| Compound | Space group | System | observed | Functional | Calculated band gap Eg [eV] |
|---|---|---|---|---|---|
| γ-Ge₃N₄ | Fd3̄m, cubic | ε_[110] = -1%, uniaxial | - | HSE06 | 3.17 |
| gallium aluminum nitride GaAlN₂ | R3m, rhombohedral | ε_[112̄0] = +1.5%, uniaxial | - | rSCAN | 3.11 |
| W-Nb-Al compound W₂NbAl₉ | P1̄, triclinic | - | - | PBE | 0.00 |
| BTaC2 | P3m1 | - | - | r²SCAN | 0.00 |
| CdCuH2F2 | Cmmm | - | - | r2SCAN+rVV10 | 0.00 |
| O1 Sc2 Se1 Te1 | P1, triclinic | - | - | PBEsol | 0.00 |
| Al2 I1 Sb1 | P6̄m2, hexagonal | - | - | LDA | 0.00 |
| CdZn3SeTe3 | P3m1 | at 3 GPa | - | PBE+D3(BJ) | 0.36 |
| aluminum gallium antimonide Al₃GaSb₄ | P4̄3m, cubic | at p = 1.5 GPa | - | GLLB-SC | 0.86 |
| rocksalt LaSb | - | - | band gap = 0 eV (NaCl type, a metal, no gap) | PBE+D4 | 0.00 |
| SiSn | R3m | -2.25% uniaxial strain along [11-20], other dimensions held | - | PBE | 0.00 |
| B3 Ba3 F3 Hg1 Mg2 O9 | R3, rhombohedral | - | - | HSE06@PBE | 4.38 |